Simulation summary

BaHfSe3 (Cmcm) | HLE16 | mean electron mass: 0.34 m_e
Ga2O8PV (P-4) | PBEsol | mean electron mass: 2.78 m_e
AlAsB2PSb (Cm) | LMBJ (remark: doubtful) | mean electron mass: 0.35 m_e
Pb6SSe5 (C2/m) | r2SCAN (remark: doubtful) | mean electron mass: 0.15 m_e
LuOH (R-3m) | HSE06 | mean electron mass: 0.70 m_e
BeZn3TeS3 (R3m) | HSE06 | mean electron mass: 0.27 m_e
O4SiTi (Pmmm) | r2SCAN (remark: doubtful) | mean electron mass: 1.19 m_e
CaF4Mg (P4/mmm) | PBEsol | mean electron mass: 0.53 m_e
CaMg5P4 (P-3m1) | LDA | mean electron mass: 0.41 m_e
AlCuIrNb (F-43m) | LAK (remark: doubtful: the gap is so narrow that the bands may be inverted) | mean electron mass: 0.32 m_e
Li3Tl2Br5 (C2/m) | PBEsol | mean electron mass: 0.58 m_e
Rb4SSe (P4/mmm) | LDA | mean electron mass: 0.31 m_e
PtS3Se7Sn4 (Cm) | rev-vdW-DF2 (remark: doubtful: differences from other cells or methods may come from unequal k-meshes, smearings or other settings) | mean electron mass: 0.66 m_e
HgS2Zn (Cm) | PBEsol | mean electron mass: 0.07 m_e
Cl2HgO2PbSn (Cm) | MS1 | mean electron mass: 0.60 m_e
Ag4SSe3Te4Y4 (Pm) | r2SCAN | mean electron mass: 0.60 m_e